{"compound": "diffusion of the pair of substitutional Ag and a vacancy on Al sites in bulk L12 Al3Sc", "method": "DFT-r2SCAN", "remark": "not checked against measurements", "migration energy [eV]": 1.11}